Calculated properties

crystal & space group & case & theory & remark & result \\
\hline
ZnF2(110) & - & reaction Zn* + PMe3(g) → Zn(PMe3)* at a top Zn atom (originally bonded to 5 F), surface unit cell of 1.65 nm² & r2SCAN+rVV10 & not checked against measurements & reaction energy of the ligand uptake step -1.99 eV \\
star-C4 adsorbed on Ni-terminated δ-Ni2Si(100) (axes b < a < c) & - & star-C4: three bare carbon atoms around a fourth & optB88-vdW//rev-vdW-DF2 & the same calculation in rev-vdW-DF2 missed its lab check; the surface itself rearranges & formation energy referenced to gas-phase CH4 and H2 8.90 eV \\
hydroxylated alpha-Al2O3 (0001) surface with 15.3 bridging OH groups per square nanometre & - & reaction O-H* + GaMe3 → O-GaMe2* + CH4 (first ligand exchange), surface cell area 1.37 nm² & r2SCAN+rVV10 & - & ΔZPE‡ (transition state minus adsorbed state) -0.13 eV; zero-point energy correction to the transition-state energy relative to the separated reactants -0.11 eV; ZPE contribution to the adsorption energy of the precursor state before reaction 0.02 eV; zero-point energy correction to the reaction energy from the separated reactants to the separated products -0.05 eV \\
gas-phase bond fission of RuClBr yielding RuBr + Cl & - & - & r2SCAN-D4//ωB97X-D3(BJ) & not checked against measurements & BDE at 0 K 4.14 eV \\
Si nitride Si-N scission by HCl (Si(NH2)2F-NHSiH3 cluster, aqueous phase) & - & 3 additional explicit water molecules, 1 M preassociated etchant, associative pathway & r2SCAN-D4/SMD//B3LYP-D4 & this method missed its lab check; the change with temperature is unreliable; probably overstates the barrier, as another protonated group would leave first; ωB97M-V's Si-N barriers are far below those from measured etch rates & log10 of the Eyring rate constant per bond (s⁻¹) at 80 °C and 1 M preassociated etchant -4.1 \\
amorphous InGaZnO4 with a low mass density of 5.24 g cm⁻³ & - & O atom (bonded to 2 In and 1 Zn at 1.88 to 2.12 Å), sample 1, generated by quenching, no defect introduced & r²SCAN & such values missed their lab check; a learned potential made the glass & ¹⁷O quadrupole coupling constant (C_Q) 3.95 MHz; EFG asymmetry parameter η 0.43 \\
WSi2 & #139 & substitutional N (N_Si) in the off-centre configuration & RPBE & not checked against measurements & formation energy relative to the most stable N site in the extreme W-rich limit, where a native defect has zero formation energy 0.00 eV; formation energy relative to the most stable N site in the extreme Si-rich limit, where a native defect has zero formation energy 3.42 eV; ΔEf relative to the most stable N site (midpoint chemical potentials) 0.06 eV \\
bare (0001) face of ruthenium & - & inhibitor layer of hexamethyldisilazane (bound by SiMe3(NHSiMe3) → Si2C6H18N* + ½ H2), 1.57 nm² surface unit cell & rev-vdW-DF2//r2SCAN+rVV10 & r2SCAN+rVV10 missed its lab check on layers' densities and losses & coverage-dependent reaction energy per added molecule (0 to 0.6 molecules per nm²) -1.16 eV; coverage-dependent reaction energy per added molecule (0.6 to 1.3 molecules per nm²) -1.00 eV; coverage-dependent reaction energy per added molecule (1.3 to 1.9 molecules per nm²) -0.89 eV \\
CH3C(CH2)NC(CH3)N/Cu(111) & - & - & rev-vdW-DF2 & this method missed its lab check & energy of formation from CH4(g), NH3(g) and H2(g) 5.87 eV \\
4H-SiC & - & Pb incorporated on the C sublattice, 2b site, CN = 4 (Si), d_avg = 1.88 Å & HSE06 & - & ZPL energy for electron capture by the +1 charge state 2.07 eV; structural relaxation energy after a defect of charge +1 captures an electron 0.43 eV; mean energy of the phonons coupled to electron capture by a center of charge +1 79 meV; Huang–Rhys factor S (lower bound, electron capture, q = +1) 5.4; classical barrier for nonradiative electron capture in the +1 charge state 1.59 eV; photoluminescence peak energy for radiative recombination of a conduction-band electron with the defect in charge state +1 1.64 eV \\
β-ZrF4(100) & - & top Zr atom (originally bonded to 6 F) carrying 2 NMe2 (the surface has 2 F fewer), 1.54 nm² cell & r2SCAN+rVV10 & a state may be metastable & q_Bader(Zr) 2.65 e; overall QTAIM (Bader) charge of the ligands -0.90 e; outward relaxation of the Zr atom 0.10 angstrom; shortest zirconium–surface bond length 2.06 angstrom; number of remaining Zr–surface bonds 4 \\
loss of O2CH from gas-phase Ru(O2CH)3⁺ to form Ru(O2CH)2⁺ & - & - & ωB97M-V//ωB97X-D3(BJ) & not checked against measurements & dissociation energy D_0 2.90 eV \\